First-principles data

Compound	Case	Theory	Remark	Result
Co(tmeda)Cl2 adsorbed on Co/Si-terminated CoSi(100) precovered with 16.6 Si per nm²	1.56 nm² cell, tmeda: tetramethylethylenediamine	rev-vdW-DF2	the surface itself rearranges; the layer rearranges into a lower form than its reference; an adsorbed state may be short-lived	d(Co_ads–Si_surf), shortest 2.18 Å; longest Co-N bond length in the adsorbate 2.23 Å; longest C-N bond length in the adsorbate 1.49 Å; d(C–C) in the adsorbate 1.52 Å; longest Co-Cl bond length in the adsorbate 2.27 Å
CoCp adsorbed on Si-terminated CoSi2(111) precovered with 16.1 Si per nm²	1.12 nm² cell	rev-vdW-DF2	-	d(Co_ads–Si_surf), shortest 2.29 Å; adsorbate Co–C bond length 2.10 Å; maximum C-C bond length within the adsorbate 1.44 Å